PBEsol ΔSCF on r2SCAN+rVV10 geometries gives a C atom (bonded to H, 2 C and Pt, and to Ir of the surface) of intact adsorbed Pt(MeCp)Me3 on Ir(111), with a quarter layer of O in fcc hollows (2×2) (coverage 0.98 per nm²) (remark: not checked against measurements) a core-level C 1s binding-energy shift (relative to C bonded to H, 2 C and Pt in gaseous Pt(MeCp)Me3, 1.41, 1.43 and 2.33 Å from its heavy neighbours, after adding the adsorbate-free surface's work function) of -0.14 eV.
HSE06 on r2SCAN geometries predicts that Ge (Fd-3m) doped with 1.56 at.% substitutional Tl (6.8×10²⁰ cm⁻³) (periodic neutral impurities, r2SCAN lattice of the undoped host, spin-orbit coupling neglected, conduction band minimum taken at the L point) (remark: not checked against measurements) has a free holes per dopant of 1.
PBEsol + Landauer transport predicts that carbon interstitial impurity at the Σ75 asymmetric boundary in bcc tungsten ((3 -4 0)/(2 -11 10), 52.2° misorientation) (site ranked 17 of 135 by stability with a machine-learned interatomic potential (1 = most stable), 0.66 solute atoms/nm²) (remark: the same calculation in r2SCAN missed its lab check on pure metals' clean boundaries) has a change in specific resistance relative to the clean grain boundary of 0.006 fΩ m², an area-specific resistance of 1.48 fΩ m², a mean electron reflectivity seen from the (3 -4 0) grain of 56.7 %, a mean electron reflectivity seen from the (2 -11 10) grain of 57.3 % and an area-normalised Landauer conductance, G/A of 0.3843 ×10¹⁵ S/m².
HSE06 predicts that the Σ19 (116)[1-10] symmetric tilt grain boundary in diamond-cubic Si (remark: not checked against measurements; a lower structure may exist; may depend on the cell's size) has a work of separation of the interface of 2.25 J/m2.
r2SCAN ΔSCF gives Cu on Al's site in alpha-Al2O3 in R-3c (charge -2, atom: O with 3 Al at 1.78 to 1.86 Å, 2.5 Å from the defect) (remark: such values missed their lab check) a change in oxygen 1s binding energy from its perfect-crystal value of -1.73 eV, an O 1s BE shift due to initial-state effects, relative to the perfect lattice of -1.75 eV and a final-state term of the O 1s CLS (referenced to the defect-free bulk) of 0.02 eV.
r2SCAN+rVV10 gives SiF2 adsorbed on bare RuAl(110) (coverage 1.00 per nm², intact) (remark: this method missed its lab check) an adsorption energy E$_{ads}$ (negative = exothermic) of -3.46 eV.
ωB97M-V without VV10//ωB97X-D3(BJ) gives gaseous Hf(OMe)3 (name: trimethoxohafnium) (remark: not checked against measurements) a mean static electronic polarisability of 16.1 Å3.
PBEsol ΔSCF on r2SCAN+rVV10 geometries predicts that a C atom (bonded to 2 H, C and Al; one of 3 alike) of intact adsorbed AlEt3 on (111) face of TiN with a full O adlayer, one-third H-capped, occupying the positions of the missing next N layer (adsorbed at a surface density of 1.08 × 10¹⁴ per cm²) (remark: its lab check passed, but had no case like this; an idealized termination; the hole is probably overscreened in this small cell) has a C 1s BE (vs. E$_F$, one-point calibration to experiment) of 283.73 eV.
PBEsol gives Hf-substituted perovskite SrTiO$_3$ (1 Hf on Ti sites per 4 formula units) ((001) epitaxial film at a biaxial misfit strain of -2%, P4 phase, pseudocubic axes chosen so that a ≤ b) (remark: not checked against measurements; for one orientation of the dopants; omits the quantum motion that keeps real SrTiO3 non-polar; includes local shifts around the defects) a mean Ti polar displacement along the a axis of 0.000 Å, a mean Ti polar displacement along the b axis of 0.000 Å and a mean Ti polar displacement along the c axis of 0.103 Å.
LAK on r2SCAN geometries gives an O atom (bonded to 4 In; 3.31 Å from the defect) at interstitial H (charge -1; as a hydroxyl; nearest metals In at 2.3 Å, In at 2.6 Å, In at 2.7 Å, In at 2.8 Å and In at 3.0 Å) in In$_2$O$_3$ (amorphous) (remark: such values missed their lab check; a learned potential made the glass; it may ionize in a larger cell; metals trap two of the electrons, and in HSE06 such forms are almost never as stable as charge +1; includes a lasting rearrangement of the glass) a C_Q(¹⁷O) of -1.15 MHz.
PBEsol ΔSCF on r2SCAN+rVV10 geometries gives a C atom (bonded to 2 H and 2 C) of intact adsorbed (2,4-dimethylpentadienyl)(ethylcyclopentadienyl)ruthenium on dried amorphous SiO2, with strained, exposed Si and 1.4 free OH per nm² (coverage 0.69 per nm²) (remark: not checked against measurements; one small patch, and a learned potential made the glass; the surface is metastable, as it has a lower form) a core-level C 1s binding-energy shift (relative to C bonded to 2 H and 2 C in gaseous Ru(EtCp)(dmpd)) of 1.65 eV.
PBEsol on HSE06 geometries predicts that interstitial Ni in 4H-SiC in P63mc (4H polytype, charge +2, spin 1, about C3v symmetry, nucleus: Si with 4 C at 1.79 to 1.98 Å and 1 Ni at 2.15 Å, 2.15 Å from the atom with the most spin, mean of 3 alike) has a net unpaired spin inside the atomic Voronoi polyhedron of 0.018 electrons.
r2SCAN+rVV10 gives an M-phase (P21/c) ZrO$_2$ (001) film with 6 layers of metal ions and vacuum on both sides (clean surface, 1×2 supercell) (remark: not checked against measurements) a mean surface M–(μ_2-O) bond distance of 1.98 Å, a Bader partial charge averaged over surface oxygen atoms bridging 2 cations of -1.24 e, a mean surface M–(μ_3-O) bond distance of 2.12 Å, a Bader partial charge averaged over surface oxygen atoms bridging 3 cations of -1.33 e, a mean surface M–(μ_4-O) bond distance of 2.25 Å and a Bader partial charge averaged over surface oxygen atoms bridging 4 cations of -1.39 e.
rev-vdW-DF2 gives one C-for-Si substitution 3.1 Å deep in C54-type TiSi$_2$(111) with Si termination (unit cell with a < b < c, C leaves the site during geometry optimization) (remark: this method missed its lab check on pure metals; the clean surface is partly reconstructed) a C-on-Si formation energy E$_{form}$ (chemical potentials: gas-phase CH$_4$ − 2 H$_2$ for C, elemental solid for Si) of 3.60 eV and a segregation energy E$_{seg}$ with respect to the same type of site at a depth of 4.4 Å (negative if this site is favoured) of -0.27 eV.
HISS gives F_O in amorphous In-Ga-Zn-O (In:Ga:Zn = 5:1:3) (site bonds in the undoped host: Ga–O 1.79 Å, Zn–O 1.88 Å, In–O 2.10 Å, E$_F$ = E$_{VBM}$ + E$_g$, atomic references ½F$_2$ and ½O$_2$) (remark: a learned potential made the glass; not checked against measurements; one site in one model) an energy required to form the defect in charge state +1 of -0.93 eV.
CCSD(T)//ωB97X-D3(BJ) predicts that the reaction SiF$_3$I(g) → SiF$_3$(g) + I(g) (remark: not checked against measurements) has a bond dissociation energy at 0 K of 3.36 eV.
HSE06 on r2SCAN geometries gives an In atom (bonded to 6 O; 3.94 Å from the defect) at an O vacancy (charge 0; the missing O was bonded to 3 In; nearest metals In at 1.8 Å, In at 1.9 Å, In at 2.3 Å, Ga at 3.2 Å and Zn at 3.6 Å) in amorphous InGaZnO4 of low density (4.75 g/cm³) (remark: such values missed their lab check, which had only other elements; a learned potential made the glass) a ¹¹⁵In C_Q of 261 MHz.
HSE06 on r2SCAN geometries gives an In atom (bonded to 5 O at 2.07 to 2.18 Å) in In-Ga-O in the amorphous phase (In:Ga at. ratio 1:2) (quenched structure 1, no defects) (remark: such values missed their lab check, which had only other elements; a learned potential made the glass) a ¹¹⁵In C_Q of -257 MHz.
transition-state theory on optB88-vdW//r2SCAN+rVV10 gives the reaction MeSH → SMe* + H* (by S-H scission; MeSH = methanethiol) on bare Cu(111) (0.88 nm² cell, gas at 10 Pa) (remark: r2SCAN+rVV10 missed its lab check on sticking probabilities; assumes that the H is carried off) a log10 of the net rate per site in s⁻¹ at 150 °C, for this reaction in the absence of competing ones of 3.6, a log10 of the net rate per site in s⁻¹ at 250 °C, for this reaction in the absence of competing ones of 3.2, a log10 of the net rate per site in s⁻¹ at 350 °C, for this reaction in the absence of competing ones of 2.9 and a log10 of the net rate per site in s⁻¹ at 450 °C, for this reaction in the absence of competing ones of 2.8.
harmonic transition-state theory on optB88-vdW//rev-vdW-DF2 gives CH$_3$C(C)NCHC* + O* -> CH$_2$C(C)NCHC* + OH* on Ni (111) (remark: the same calculation in rev-vdW-DF2 missed its lab check on barriers) a lg(k$_f$/s⁻¹) at 200 °C, site-normalised, unit coverages of -0.1, a lg(k$_f$/s⁻¹) at 300 °C, site-normalised, unit coverages of 2.0, a lg(k$_f$/s⁻¹) at 400 °C, site-normalised, unit coverages of 3.5 and a log₁₀(k_−1/s⁻¹), reverse step, per site with θ = 1 for each reacting adsorbate, T = 300 °C of 10.2.
LDA gives Ce-doped tetragonal ZrO$_2$ (P42/nmc) with 6.25% of the cation sites substituted (epitaxially strained to the (001) plane of the polar phase at -3% biaxial strain, in its own lowest-energy orientation, single Zr$_{30}$Ce$_2$O$_{64}$ SQS) (remark: the same calculation in r2SCAN+rVV10 missed its lab check) an energy above the polar Pca2_1 film of -44.8 meV per formula unit.
r²SCAN gives a peroxide-type STH defect (q = +2) in a-InGaZnO (In/Ga/Zn = 4/2/3) (charge +2, as a peroxide ion, with O bonded to In at 2.17 Å, In at 2.19 Å, Zn at 2.50 Å, and O bonded to Zn at 2.01 Å, In at 2.28 Å) (remark: a learned potential made the glass; the holes would rather be in the valence band) a r(O–O) of 1.478 Å, a highest defect-mode frequency in the harmonic, fixed-host approximation of 844 1/cm and a ⟨q$_{Bader}$⟩ of those O atoms of -0.69 e.
ωB97M-V//ωB97X-D3(BJ) predicts that the fragmentation of gaseous LaO⁺ to La⁺ and neutral O (remark: not checked against measurements; unsure, as CCSD(T) disagrees; an atom's spin-orbit lowering may be too small) has a reaction energy for dissociation at 0 K of 8.10 eV.
LAK ΔSCF on r2SCAN geometries gives a Zn atom (neighbours O at 1.98, 1.99, 2.00 and 2.01 Å; nearest metal Zn at 2.81 Å) in amorphous In-Zn oxide (In:Zn = 1:3) (defect-free, quenched sample 4) (remark: not checked against measurements; a learned potential made the glass) a Zn 2p core-level binding energy shift relative to the Zn average in the defect-free film of -0.27 eV.